Calculations on an O atom (bonded to 1 In and 2 Ga; 3.40 Å from the defect) at interstitial H (charge +1; as a hydroxyl; nearest metals Ga at 2.3 Å, Ga at 2.6 Å, In at 2.7 Å, Ga at 2.9 Å and Ga at 3.1 Å) in low-density amorphous InGaZnO4 (4.75 g/cm³) with LAK on r2SCAN geometries (remark: such values missed their lab check; a learned potential made the glass; includes a lasting rearrangement of the glass) yield a NQCC C_Q for ¹⁷O of 5.76 MHz.